Computed values

| Crystal | System | Functional | Remark | Result |
|---|---|---|---|---|
| thermal ALD of Al3Ta on Al-terminated Al3Ta(110) from TaF5, then Al(CH3)2Cl, then H2 | doses: 10 Pa for 2 s then 100 Pa for 10 s then 100 Pa for 10 s, with 5 s purges | a mean-field microkinetic model on optB88-vdW//rev-vdW-DF2 (worse than guessing on published processes) | this model missed its lab check; saturation is unsure, as dense layers rebuild the surface; self-limited growth, off the film's composition, with solid TaC favoured; the amount may depend on the film's assumed reach; the outcome rests on a by-product's vapour pressure, which is very unsure | net Al growth per cycle at 300 °C 0.34 atoms/nm²; net Ta growth per cycle at 300 °C 1.5 atoms/nm² |
| thermal ALD of RhAl on Al/Rh-terminated RhAl(110) from Rh(C2H4)2Cp, then Al(CH3)3, then H2 | doses: 10 Pa for 2 s then 100 Pa for 10 s then 100 Pa for 10 s, with 5 s purges | a mean-field microkinetic model on RPBE//rev-vdW-DF2 (worse than guessing on published processes) | this model missed its lab check; the model has no sink for the precursor's carbon, so any that stays limits growth; no growth of RhAl, with solid C favoured; that may be false, as this functional puts deposition too far uphill | net Al growth per cycle at 200 °C 0.00 atoms/nm²; net Rh growth per cycle at 200 °C 0.00 atoms/nm² |
| thermal ALD of CuAl2 on Al-terminated θ-CuAl2(001) from [Cu(Me-amd)]2, then AlH(CH3)2 | doses: 10 Pa for 2 s then 100 Pa for 10 s, with 5 s purges, Me-amd: N,N'-dimethylacetamidinate | a mean-field microkinetic model on RPBE//rev-vdW-DF2 (worse than guessing on published processes) | this model missed its lab check; growth from the precursor alone may be false; the precursor already loosens a ligand as it lands; the model has no sink for the precursor's carbon, so any that stays limits growth; saturation is unsure, as dense layers rebuild the surface; the cycles deposit an excess of the co-reactant's metal, off the film's composition, with solid AlN favoured; the co-reactant alone keeps depositing its own metal | net Al growth per cycle at 400 °C 1700 atoms/nm²; net Cu growth per cycle at 400 °C 0.25 atoms/nm² |
| thermal ALD of Al3Ti on Al-terminated Al3Ti(110) from Ti(C6H6)2, then Al(C2H5)3 | doses: 10 Pa for 2 s then 100 Pa for 10 s, with 5 s purges | a mean-field microkinetic model on rev-vdW-DF2 (worse than guessing on published processes) | this model missed its lab check; the model has no sink for the precursor's carbon, so any that stays limits growth; saturation is unsure, as dense layers rebuild the surface; no growth of Al3Ti, with solid TiC favoured; that may be false, as this functional puts deposition too far uphill; not yet steady | net Al growth per cycle at 300 °C 0.010 atoms/nm²; net Ti growth per cycle at 300 °C 0.00 atoms/nm² |
| thermal-mode ALD of Al3Sc, step 1 ScCl3, step 2 AlCl3, step 3 H2, on the Al3Sc(111) growth surface with both Al and Sc in the terminating layer | doses: 10 Pa for 2 s then 100 Pa for 10 s then 100 Pa for 10 s, with 5 s purges | a mean-field microkinetic model on rev-vdW-DF2 (worse than guessing on published processes) | this model missed its lab check; saturation is unsure, as dense layers rebuild the surface; etching, with solid ScCl3 favoured; that may be false, as this functional puts deposition too far uphill; growth may be false, as a reactant would probably just condense | net Al growth per cycle at 300 °C -6.1 atoms/nm²; net Sc growth per cycle at 300 °C -2.0 atoms/nm² |
| thermal ALD of IrAl on Al/Ir-terminated IrAl(110) from Ir(Me-amd)(CO)2, then Al(CH3)3 | doses: 10 Pa for 2 s then 100 Pa for 10 s, with 5 s purges, Me-amd: N,N'-dimethylacetamidinate | a mean-field microkinetic model on rev-vdW-DF2 (worse than guessing on published processes) | this model missed its lab check; growth from the precursor alone may be false; the precursor already loosens a ligand as it lands; the model has no sink for the precursor's carbon, so any that stays limits growth; by-products leave only because the model's crowding weakens their binding; unlimited, CVD-like growth from an endless supply of gas, off the film's composition, with solid C favoured | net Al growth per cycle at 200 °C 0.00 atoms/nm²; net Ir growth per cycle at 200 °C 15 atoms/nm²; net Al growth per cycle at 300 °C 2.6 atoms/nm²; net Ir growth per cycle at 300 °C 930 atoms/nm²; net Al growth per cycle at 400 °C 140 atoms/nm²; net Ir growth per cycle at 400 °C 2800 atoms/nm² |
| thermal ALD of RuAl on Al-terminated RuAl(100) from RuF5, then Al(CH3)2Cl, then H2 | doses: 10 Pa for 2 s then 100 Pa for 10 s then 100 Pa for 10 s, with 5 s purges | a mean-field microkinetic model on RPBE//rev-vdW-DF2 (worse than guessing on published processes) | this model missed its lab check; saturation is unsure, as dense layers rebuild the surface; no growth of RuAl, with solid AlF3 favoured; that may be false, as this functional puts deposition too far uphill | net Al growth per cycle at 100 °C 0.00 atoms/nm²; net Ru growth per cycle at 100 °C 0.00 atoms/nm²; net Al growth per cycle at 200 °C 0.00 atoms/nm²; net Ru growth per cycle at 200 °C 0.00 atoms/nm² |
| thermal ALD of CoAl on Al/Co-terminated CoAl(110) from Co(acac)2, then AlH(CH3)2 | doses: 10 Pa for 2 s then 100 Pa for 10 s, with 5 s purges, acac: acetylacetonate | a mean-field microkinetic model on rev-vdW-DF2 (worse than guessing on published processes) | this model missed its lab check; the model has no sink for the precursor's carbon, so any that stays limits growth; the cycles deposit an excess of the co-reactant's metal, with solid C favoured; the co-reactant alone keeps depositing its own metal | net Al growth per cycle at 200 °C 2.5 atoms/nm²; net Co growth per cycle at 200 °C 0.00 atoms/nm²; net Al growth per cycle at 300 °C 500 atoms/nm²; net Co growth per cycle at 300 °C 0.00 atoms/nm²; net Al growth per cycle at 400 °C 7700 atoms/nm²; net Co growth per cycle at 400 °C 0.00 atoms/nm² |